Within revTPSS, Mg4SSe2Te [C222] is found to have a me* of 0.22 m_0.
Within DFT (r2SCAN), HgInN3O6 [R3, rhombohedral] is found to have a me* of 0.50 m_0.